| Formula | Space group | System | Method | Remark | Result |
|---|---|---|---|---|---|
| neutral Cd atom interacting with a neutral Ir atom in vacuum | - | lowest-energy state found, separate α and β spatial orbitals | scalar-relativistic r2SCAN | - | expectation value of the S² operator with the atoms 0.4 Å apart 3.76; expectation value of the S² operator with the atoms 0.45 Å apart 1.76; expectation value of the S² operator with the atoms 0.5 Å apart 3.76; expectation value of the S² operator with the atoms 0.6 Å apart 0.76; expectation value of the S² operator with the atoms 0.7 Å apart 0.75; expectation value of the S² operator with the atoms 0.8 Å apart 0.76 |
| gas-phase dissociative ionization e⁻ + Al(OMe)3 → Al(OMe)2 + OCH3⁺ (rearranged) + 2 e⁻ | - | - | r2SCAN-D4//ωB97X-D3(BJ) | not checked against measurements | thermodynamic threshold energy at 0 K 12.02 eV |
| amorphous Si3N4 with 4.3 NH2 and 4.3 NH per nm² | - | reaction N-H* + TiI4 → N-TiI3* + HI, 1.16 nm² cell, gas at 10 Pa | transition-state theory on rev-vdW-DF2//r2SCAN+rVV10 | this method missed its lab check on sticking probabilities; its edge-sharing tetrahedra may be unusually reactive; one patch of a glass that a learned potential made; other bonds change too; the adsorbed by-product has given its proton to another atom; the slab has a lower form | log10(r_net / s⁻¹) per site at 150 °C, competing reactions neglected 3.6; log10(r_net / s⁻¹) per site at 250 °C, competing reactions neglected 2.5; log10(r_net / s⁻¹) per site at 350 °C, competing reactions neglected 1.6; log10(r_net / s⁻¹) per site at 450 °C, competing reactions neglected 1.0 |
| monoclinic ZrO₂(001) after fluorination, with 7.5 F atoms/nm² in bridge sites | - | surface O atom (bonded to 4 Zr; 2.5 Å below the surface's top heavy atom; one of 8 alike) | r2SCAN+rVV10 | - | shortest O-Zr bond distance 2.11 Å; length of the longest oxygen–zirconium bond 2.28 Å |
| bare tungsten(110) | - | reaction Zr(NMe2)4 → Zr(NMe2)3* + NMe2* (Zr(NMe2)4 = tetrakis(dimethylamido)zirconium) at a full inhibitor layer of acetic acid (bound by AcOH → C2H3O2* + ½ H2; 7.4 per nm²), less one molecule per cell,, surface cell area 1.48 nm², p = 10 Pa | transition-state theory on r2SCAN+rVV10 | not checked against measurements; a higher saddle may lie on the way; from a constrained structure, not a true saddle; the inhibitors move aside, over an unknown barrier; the product can fall back, so it assumes a further step that takes 1 s; with estimated vibrations | log10(r_net / s⁻¹) per site at 150 °C, competing reactions neglected -33.7; log10(r_net / s⁻¹) per site at 250 °C, competing reactions neglected -29.0; log10(r_net / s⁻¹) per site at 350 °C, competing reactions neglected -27.5 |
| LuOsB₂ | Pnma, orthorhombic | r2SCAN-relaxed structure, b < a < c | LAK | - | Sharvin conductance per unit area through the (001) plane 0.221 ×10¹⁵ S/m²; Sharvin conductance per unit area through the (100) plane 0.241 ×10¹⁵ S/m²; Sharvin conductance per unit area through the (010) plane 0.216 ×10¹⁵ S/m²; Sharvin conductance per unit area through the (110) plane 0.232 ×10¹⁵ S/m²; Sharvin conductance per unit area through the (101) plane 0.220 ×10¹⁵ S/m²; Sharvin conductance per unit area through the (011) plane 0.218 ×10¹⁵ S/m² |
| Sc-doped wurtzite AlN with Sc on 41.7% of cation sites | - | (0001) film, equibiaxial strain +2%, one SQS realization (Al₂₈Sc₂₀N₄₈), single polarization domain | r2SCAN+rVV10 | functionals disagree widely | clamped-ion piezoelectric stress constant e33 -0.30 C/m²; e33 − e33^(0), with e33^(0) the clamped-ion term 4.23 C/m² |
| the reaction SiH3N(C(CH3)(NCH3))(CH3)* → SiH2N(C(CH3)(NCH3))(CH3)* + H* on Ru(10-11) | - | - | rev-vdW-DF2 | this method missed its lab check; it probably has a faster way to split; no saddle, as the path falls straight to the products; a reactant or product has no intact minimum | apparent activation energy along the proposed path, relative to the reactant in the gas phase -3.96 eV |
| Si dangling bond (backed by three N) near the interface of SiO2 on Si3N4 | - | d_int = 2.0 Å (in a-Si₃N₄, from interface #1) | HSE06 | one site in one model; this method missed its lab check | ε_vert(0→-1) − E_VBM(a-Si₃N₄) 4.01 eV; reorganization energy in the final charge state, q = 0 → -1 1.23 eV; ε_vert(-1→0) − E_VBM(a-Si₃N₄) 1.53 eV; reorganization energy in the final charge state, q = -1 → 0 1.25 eV; ΔQ between the relaxed geometries of charge states 0 and -1 1.9 amu^½ Å |
| BuPO3H2 adsorbed on TiN(111), with a full layer of NH in the places of the next N | - | not dissociated, surface concentration 0.68E14 cm-2 | r2SCAN+rVV10 | not checked against measurements; an idealized termination | binding energy to the surface (negative if bound) -1.01 eV |
| amorphous 1:2:1 indium-gallium-zinc oxide | - | O atom (bonded to 3 Ga; 3.09 Å from the defect) at interstitial H (charge -1; as a hydroxyl; nearest metals Zn at 2.4 Å, Ga at 2.5 Å, Zn at 2.6 Å, Ga at 2.7 Å and Zn at 2.7 Å) | r2SCAN | not checked against measurements; a learned potential made the glass; it may ionize in a larger cell; metals trap two of the electrons, and in HSE06 such forms are almost never as stable as charge +1; without the cell's charged background, about 0.2 eV higher per unit of positive charge; with the core hole its sign may differ | O 1s BE shift (initial state only) vs. mean O BE of the defect-free film -0.09 eV; initial-state O 1s core-level shift (CLS) from the same atom's binding energy in the pristine structure -0.28 eV |
| Si | Fd3̄m, cubic | Mo_i at the interstitial-type Frank partial, Burgers vector 1/3⟨111⟩, line along ⟨110⟩, fault plane (111), core structure: 5/7 ring, with every atom fourfold, one defect per 15.4 Å of line | HSE06 on r2SCAN geometries | not checked against measurements | equilibrium charge state q at the dislocation core for E_F = E_VBM + E_g/2 0.00 e; equilibrium charge state q in the bulk for E_F = E_VBM + E_g/2 0.00 e; charge transition level ε(+1/0) at the dislocation core, relative to the bulk VBM 0.30 eV; charge transition level ε(+1/0) in the bulk, relative to the VBM 0.31 eV |
| normal Si-Si bond near the interface between SiO₂ and Si₀.₅Ge₀.₅(001) strained to the Si lattice constant | - | 1.6 Å into the Si0.5Ge0.5 from interface 1, at a site bonded to 1 Ge + 1 O + 2 Si | TASK | one site in one model; one charge is only metastable; the same calculation in HSE06 missed its lab check | (+1/0) charge transition level above the VBM of Si₀.₅Ge₀.₅ -1.94 eV |
| B adatom on Rh(111) | - | - | rev-vdW-DF2 | - | shortest interfacial B–Rh bond, adsorbate B to surface Rh 1.97 Å |
| the reaction cyclo[CH2CH2CH2CH2CH2]* → cyclo[CH2CH2CH2CH2CH]* + H* on Si-terminated IrSi(011) (axes b < a < c) | - | - | optB88-vdW//rev-vdW-DF2 | not checked against measurements | energy change of the surface reaction, each species adsorbed on its own -0.34 eV |
| adsorbed Al(CH₃)₂F on Mo(110) | - | - | rev-vdW-DF2 | this method missed its lab check; a pose with a barely broken bond is lower; some starts fell apart, so it may be short-lived | ΔE_ads (negative for stable adsorption) -1.75 eV; ΔE_f [Al(s), CH₄(g), HF(g), H₂(g) reference] -1.84 eV |
| TiO(OH)(g) dissociating to TiO(g) and OH(g) | - | - | PBE0-D3(BJ)//ωB97X-D3(BJ) | not checked against measurements | bond strength (BDE, 0 K) 4.45 eV |
| β-ZrF₄(100) slab with one ZrF₄ unit added | - | reaction Zr* + 4 F* + 3 HCl(g) → ZrFCl3(g) + 3 HF(g) at the added Zr atom (originally bonded to 6 F), in-plane supercell area: 1.54 nm2 | r2SCAN+rVV10 | this method missed its lab check on which materials etch | overall reaction energy, normalised to the number of atoms removed 2.63 eV |
| clean (010) face of orthorhombic NiSi (Pnma, shortest axis b) | - | Si atom (in Cl3Si; bonded to 3 Cl, and to Si of the surface) of reacted SiCl4 (split into Cl3Si (on Ni and Si) and Cl (on Si)), surface coverage 0.89 nm⁻² | RPBE ΔSCF on r2SCAN+rVV10 geometries | not checked against measurements; the thin slab distorts; the surface is metastable, as it has a lower form; other products may be lower | E_B(Si 2p3/2) + Φ(adsorbate-free surface) − E_B(Si 2p3/2 of Si bonded to 4 Cl in gas-phase SiCl₄) -3.53 eV |
| clean (0001) surface of cobalt | - | N atom (bonded to H and 2 C, and to Co of the surface) of intact adsorbed pyrrole, surface coverage 1.19 nm⁻² | RPBE ΔSCF on r2SCAN+rVV10 geometries | not checked against measurements | core-level N 1s binding-energy shift (relative to N bonded to H and 2 C in gaseous pyrrole, after adding the adsorbate-free surface's work function) -1.21 eV |
| amorphous 1:3:6 indium-gallium-zinc oxide | - | O atom (bonded to 1 Ga and 3 Zn; 2.73 Å from the defect) at an O vacancy (charge 0; the missing O was bonded to 1 Ga and 3 Zn; nearest metals Zn at 1.5 Å, Zn at 1.6 Å, Zn at 1.9 Å, Ga at 2.6 Å and Zn at 3.1 Å) | HSE06 on r2SCAN geometries | such values missed their lab check; a learned potential made the glass; includes a lasting rearrangement of the glass | ¹⁷O quadrupole coupling C_Q (eQV_zz/h) -3.41 MHz |
| 4H-SiC (P63mc) with Al on 1.56% of the C sites (7.6×10²⁰ cm⁻³) | - | periodic array of neutral dopants, site beside 4 Si (hexagonal), at the undoped r2SCAN lattice, site symmetry 3m, no spin-orbit coupling | TASK on r2SCAN geometries | not checked against measurements; another form is close in energy, and other methods may prefer it | calculated mean energy of the second-lowest minority-spin impurity band in the gap (above the valence band edge) 1.54 eV; calculated bottom of the second-lowest minority-spin impurity band in the gap (above the valence band edge) 1.27 eV; calculated top of the second-lowest minority-spin impurity band in the gap (above the valence band edge) 1.75 eV; filling of the second-lowest minority-spin impurity band in the gap 50 %; share on Al of the second-lowest minority-spin impurity band in the gap 20 %; projection of the second-lowest minority-spin in-gap impurity band onto the atoms adjacent to Al 31 % |
| clean Cu₂O(111) surface | - | ordered monolayer of the carboxylic acid C5H10O2 (R-COOH → RCOO* + H*, R = butyl, H* on a surface anion) | optB88-vdW on rev-vdW-DF2 geometries | this kind of calculation missed its lab check; a non-stoichiometric surface may be more stable; at one density or more, not every molecule is bonded to the surface; at one density or more, protons moved, so the layer isn't quite the equation's product; at one density or more, includes a rearrangement of the surface | energetically most favourable coverage on a per-molecule basis, of 3.23 and 4.84 3.23 molecules/nm² |
| C | Fd-3m | interstitial N, charge 0, spin 1/2, about C2v symmetry, nucleus: C with 4 C at 1.52 to 1.55 Å, 2.47 Å from the atom with the most spin, mean of 2 alike | r2SCAN on HSE06 geometries | in a test radical the isotropic part was over 25% off the all-electron value | isotropic ¹³C hyperfine coupling constant 10.1 MHz; anisotropic ¹³C HFC A_aniso (A∥ = A_iso + 2A_aniso) 1.17 MHz |